Calculated properties

gaseous MnO3, name: manganese trioxide / binary-encounter-Bethe (BEB) theory on Hartree-Fock orbitals with an ωB97M-V threshold (remark: not checked against measurements; its ionization threshold is unsure; Hartree-Fock's electronic state may differ from DFT's) / total EI cross section (15 eV): 0.160 Å² / total EI cross section (20 eV): 0.950 Å² / total EI cross section (30 eV): 2.76 Å² / total EI cross section (50 eV): 4.76 Å² / total EI cross section (70 eV): 5.60 Å² / total EI cross section (100 eV): 6.01 Å²
cubic diamond (carbon), substitutional Mg, charge +1, spin 3/2, about Td symmetry, nucleus: C with 4 C at 1.52 to 1.55 Å, 2.31 Å from the atom with the most spin, mean of 12 alike / hybrid DFT (HSE06) / ¹³C isotropic hyperfine parameter a$_{iso}$: 9.20 MHz / ¹³C anisotropic hyperfine parameter b (A∥ = a + 2b): 1.94 MHz / Voronoi atomic spin population ρ: 0.041 electrons / s-orbital spin population in the atom's PAW sphere: 0.005 electrons / net p-electron spin within the atom's projector augmented-wave sphere: 0.028 electrons
bare a-Al$_2$O$_3$, surface Al atom (bonded to 5 O; 2.4 Å below the adsorbate-free surface's top heavy atom) beside reacted AlMe3 (split into C2H6Al (on Al and O) and CH3 (on Al)), surface coverage 0.90 nm⁻² / PBEsol ΔSCF on r2SCAN+rVV10 geometries (remark: its lab check passed, but had no case like this; one small patch, and a learned potential made the glass; its calibration, in a metal, may not carry over; other products may be lower) / Al 2p3/2 core-level binding energy (CLBE, from the surface's pre-adsorption vacuum level, aligned to one measured peak): 79.77 eV
monoclinic zirconium(IV) oxide [P2$_1$/c], Y substitutional on Zr, q = -1 / DFT (r2SCAN) / Bader charge of one O atom 2.2 Å from the defect center (lower value of the 2 types at that distance): -1.37 e / average Bader charge of 2 O atoms 2.2 Å from the defect center (higher-valued of 2 types at that distance): -1.31 e / average Bader charge of 2 O atoms 2.3 Å from the defect center (lower-valued of 2 types at that distance): -1.37 e / Bader charge of one O atom 2.3 Å from the defect center (higher value of the 2 types at that distance): -1.31 e / Q_O (Bader, single atom at r = 2.4 Å from the defect centre): -1.37 e / Q_Zr (Bader, single atom at r = 3.4 Å from the defect centre): 2.65 e
O vacancy with 2 of its neighboring O swapped for 2 N, near the a-Al$_2$O$_3$/a-InGaZnO$_4$ interface, in the amorphous Al$_2$O$_3$, 0.4 Å away from interface 2 / hybrid DFT (HSE06) (remark: one site in one model; a nearby site is lower; a lower state of another sort isn't counted; includes a wider rearrangement of the stack; an unsure charge correction; this method missed its lab check) / (+4/+3) charge transition level above the VBM of amorphous InGaZnO$_4$: 1.91 eV
a-Ga-Zn-O (Ga:Zn = 5:1) containing an H_i defect, structure 4, 174 atoms per cell, E$_F$ = E$_C$, μ = ½E(H$_2$) / hybrid DFT (HSE06) (remark: a learned potential made the glass; the activation energy is too high, to judge by measurements) / formation plus migration energy for long-range diffusion, from the lowest-energy site, charge state +1: 1.21 eV
Co(CH$_3$CH(CH$_3$)NCHCNCH(CH$_3$)CH$_3$)* on Si-terminated CoSi$_2$(111) / rev-vdW-DF2 / net charge of the adsorbed species by Bader analysis: -1.24 e / ΔWF on adsorption, 1.49 nm² per adsorbate: -1.21 eV / highest harmonic wavenumber of the adsorbate: 3041 cm^-1
silicon dangling bond back-bonded to three oxygen atoms near the interface of SiO$_2$ with Si$_{0.75}$Ge$_{0.25}$(110) coherently strained to Si, 4.3 Å into the amorphous SiO2 from interface 2, total charge 0, reaction: Si• + NH3 → Si-NH2 + H / RPBE (remark: one path at one site in one model; the bonds that change differ from those named; an end point may not be fully relaxed; the products have a lower arrangement; not checked against measurements) / final-state energy relative to the isolated neutral dangling bond and gas-phase NH$_3$: 0.80 eV
2×1-reconstructed Si(001), otherwise Cl-terminated, reaction H* + H* → H2(g) (recombinative desorption) at the two atoms of one dimer (Si-H and Si-H), surface supercell of 2.36 nm² / RPBE//r2SCAN+rVV10 (remark: not checked against measurements) / overall reaction energy, products separated: 1.88 eV / energy change of reaction up to the adsorbed products: 1.90 eV / desorption energy of the volatile product: -0.03 eV
third TS in the Ge-Sn bond-breaking reaction between OH⁻(aq) and the GeSn model cluster Ge(OH)$_3$-SnH$_3$, 3 further explicit waters, etchant at 1 mol/L, associative path; at this point: H transfer / B3LYP-D4/C-PCM / r(Ge–Sn_leaving): 4.272 Å / imaginary frequency magnitude: 1084 cm^-1
pristine TiN(100), reaction SiMe3(NEt2) → SiMe3* + NEt2* (SiMe3(NEt2) = (diethylamino)trimethylsilane), supercell area of 1.16 nm² / r2SCAN+rVV10 (remark: this method missed its lab check on barriers) / activation energy from the adsorbed state: 1.40 eV / transition-state energy relative to the separated reactants: 0.38 eV
Si$_2$Cl$_6$ on hydroxylated rutile SnO$_2$(110) (4.7 terminal OH, 4.7 bridging OH per nm²), adsorbed as the whole molecule, 0.78 per square nanometre / ωB97M-V//r2SCAN+rVV10 (remark: not checked against measurements; depends on the slab's thickness; at best metastable, as a reacted form is lower in r2SCAN+rVV10) / adsorption energy (negative if bound): -0.70 eV
the aqueous cleavage of the Si-N bond of Si(NHSiH3)2F-NHSiH3 (a cluster model of silicon nitride) by water (helped by H2SO4), 3 further explicit waters, etchant at 1 mol/L, its parts already together, associative path / r2SCAN-D4/SMD//B3LYP-D4 (remark: this method missed its lab check; no saddle was found, so a constrained structure stands in for it) / Gibbs energy of activation Δ‡G for TS1 measured from the isolated reactants (formation of the Si-O bond, 25 °C): 43.4 kJ/mol
gas-phase reaction Ti(CH3)2Cp2 → Ti(CH2)Cp2 + CH4 / RPBE//PBE0-D3(BJ) (remark: the same calculation in ωB97M-V missed its lab check on main-group barriers) / activation enthalpy of an individual reaction step at 298 K: 112.2 kJ/mol
gas-phase dissociative ionization e⁻ + nBuNH2 → nBu⁺ (rearranged) + NH2 + 2 e⁻, parent molecule: butylamine / B2GP-PLYP-D3(BJ)//ωB97X-D3(BJ) (remark: this method's mean absolute error is over its lab check's limit) / 0 K thermochemical limit for the reaction: 10.55 eV
am-InGaZnO$_4$, Ga atom (bonded to 4 O; 3.51 Å from the defect) at interstitial H (charge -1; as H on metal; nearest metals Zn at 1.6 Å, Zn at 1.7 Å, Ga at 2.5 Å, Ga at 2.8 Å and In at 3.5 Å) / DFT (r2SCAN) (remark: such values missed their lab check; a learned potential made the glass; usually not the lowest form at this charge; includes a lasting rearrangement of the glass) / C_Q(⁷¹Ga): 17.9 MHz / quadrupolar asymmetry: 0.27
clean Ru(0001), RuO4 adsorbed on a full inhibitor layer of acetic acid (bound by AcOH → C2H3O2* + ½ H2; 7.6 per nm²), cell footprint 1.57 nm², gas pressure set to 10 Pa / transition-state theory on optB88-vdW//r2SCAN+rVV10 (remark: not checked against measurements; each molecule is taken to wait as the bound ion; the adsorbed precursor is ionized, so this holds only at about one per cell; with estimated vibrations) / lg θ$_{eq}$ for molecular adsorption at 250 °C, with no reactions considered: -1.0
bare Mo(110), reaction MoCp2H2 → C10H11Mo* + H* (by C-H scission; MoCp2H2 = bis(cyclopentadienyl)dihydridomolybdenum), 1.12 nm² cell / rev-vdW-DF2//r2SCAN+rVV10 (remark: r2SCAN+rVV10 missed its lab check on barriers) / transition-state energy relative to the separated reactants: -2.76 eV
an adlayer of atomic F on Al-terminated Al3Ta(110), 1.4 nm² cell / rev-vdW-DF2 / work function at a coverage of 8.6 per nm²: 5.18 eV / mean Bader charge per adsorbate at 8.6 per nm²: -0.96 e
the reaction 3 MoBr4(g) + SiCl4(g) + 8 H2(g) → Mo3Si(s) + 12 HBr(g) + 4 HCl(g) / optB88-vdW//rev-vdW-DF2 (remark: this method missed its lab check, putting depositions too far uphill) / reaction energy (electronic): 5.57 eV / reaction Gibbs energy at 200 °C with all gaseous species at partial pressures of 1 bar: 2.85 eV / reaction Gibbs energy at 300 °C with all gaseous species at partial pressures of 1 bar: 2.30 eV / reaction Gibbs energy at 400 °C with all gaseous species at partial pressures of 1 bar: 1.78 eV
the reaction SiH3* → SiH2* + H* on W(110) / r2SCAN+rVV10//rev-vdW-DF2 (remark: the same calculation in rev-vdW-DF2 missed its lab check) / activation energy (E$_a$) relative to the adsorbed reactant state: 0.05 eV
alpha-quartz silicon(IV) oxide, pair made of a F substitutional on O and a F substitutional on O, charge +1, spin 1/2, about C1 symmetry, nucleus: Si with 3 O at 1.59 to 1.60 Å, with the most spin / hybrid DFT (HSE06) (remark: this charge is never the stable one; the isotropic part lacks core polarization) / ²⁹Si a$_{iso}$: -517 MHz / ²⁹Si anisotropic hyperfine parameter b (with A∥ = a + 2b): -36.1 MHz
aqueous cleavage of the Si-N bond of Si(NH2)3-NH2 (a cluster model of silicon nitride) by NH2OH (by its O), 3 additional explicit water molecules, 1 M etchant, associative pathway, not the lowest path found / ωB97M-V/C-PCM//B3LYP-D4 (remark: this method missed its lab check; ωB97M-V's Si-N barriers are far below those from measured etch rates) / free energy of activation ΔG$_{act}$ (25 °C, max. rise from reactants or any prior minimum): 87.9 kJ/mol
Ta-terminated rock-salt TaN(111) / L12 Al3Sc(111) junction, from bottom to top, interface supercell of 13:4 surface cells, strain no more than 1.6%, close-packed rows 14° off those of the crystal before / DFT-PBEsol (remark: the same calculation in r2SCAN missed its lab check; an idealized interface) / adhesion energy of Al$_3$Sc on TaN: 3.69 J/m²
otherwise clean GaAs(111)A-2×2, reaction CH3* + H* → CH4(g) (recombinative desorption) at two bonded surface atoms (Ga-CH3 and As-H), 1.66 nm² cell / r2SCAN+rVV10 (remark: not checked against measurements) / overall reaction energy, products separated: -0.43 eV / energy change of reaction up to the adsorbed products: -0.57 eV / desorption energy of the volatile product: 0.13 eV
AlN in non-crystalline form, one H2 molecule, at one cell's limiting aperture, a ring window of 4 Al and 4 N atoms, centered 1.72 Å from the closest atom of the undeformed glass, nearest contact H–N 1.65 Å / PBE0-D3(BJ) on r2SCAN+rVV10 geometries (remark: not checked against measurements; a learned potential made the glass; for the intact gas, which may also react with the glass) / permeation activation energy E$_P$ (maximum along the most favorable pathway through the glass, measured from the free gas): 2.69 eV / bottleneck energy of the easiest diffusion path through the glass, relative to the most stable site: 2.20 eV
reactant complex of the gas-phase oxidative addition Ir(EtCp) + HI → IrH(EtCp)I, multiplicity = 3 / PW6B95-D3(BJ)//ωB97X-D3(BJ) (remark: not checked against measurements; strong spin-orbit coupling is left out) / 298 K enthalpy referenced to the isolated reactants: -120.8 kJ/mol
elementary step CH$_3$CH(CH$_2$)NCHCNC(CH$_2$)CH$_3$* → CH$_3$C(CH$_2$)NCCHN* + CH$_3$CHCH$_2$* on Ni-terminated δ-phase Ni$_2$Si(100) (b < a < c setting) / r2SCAN+rVV10//rev-vdW-DF2 (remark: not checked against measurements) / ΔE$_{rxn}$ (species adsorbed separately): -0.41 eV
bare m-HfO$_2$(-111) surface, reaction Hf(OCH3)* + CH3OH(g) → Hf(OCH3)2* + H* (on O) at a top Hf atom (originally bonded to 6 O), cell area 1.31 nm² / r2SCAN+rVV10 (remark: not checked against measurements) / reaction energy ΔE for taking up the ligand: -1.66 eV
Si$_4$O$_5$N$_2$ in non-crystalline form, one CH4 molecule / transition-state theory on r2SCAN on r2SCAN+rVV10 geometries (remark: not checked against measurements; a learned potential made the glass; uncertain by an order of magnitude or more; a real film may be far more permeable) / log10 permeability in mol/(m s Pa) at 25 °C (dilute-gas limit, median of 5 cells): -70.9 / log10 permeability in mol/(m s Pa) at 200 °C (dilute-gas limit, median of 5 cells): -50.3 / log10 permeability in mol/(m s Pa) at 400 °C (dilute-gas limit, median of 5 cells): -39.9 / log10 permeability in mol/(m s Pa) at 900 °C (dilute-gas limit, median of 5 cells): -29.2
wurtzite AlN alloyed with Y at 50% of the cation sites, unstressed, one Al$_{24}$Y$_{24}$N$_{48}$ SQS, +P to −P along the lowest unconstrained path located, 48 f.u. switched / r2SCAN+rVV10 (remark: not checked against measurements) / transition-state energy for polarization switching, relative to the initial polar state: 30.7 meV per formula unit
gaseous CuC3F5O2 in the saturated vapor over solid Cu4(C3F5O2)4 (C3F5O2 has SMILES O=C([O-])C(F)(F)C(F)(F)F), ordered representation of a disordered molecular crystal, in space group P-1, primitive cell containing 2 formula units / r2SCAN+rVV10//rev-vdW-DF2 (remark: the same calculation in rev-vdW-DF2 missed its lab check on differences between like compounds; melting and decomposition are ignored; the crystal's bond lengths may be wrong, to judge by measurements; a very soft mode may overstate the entropy and pressure) / mole fraction x at the 1 Torr vapor-pressure temperature: 2.7e-11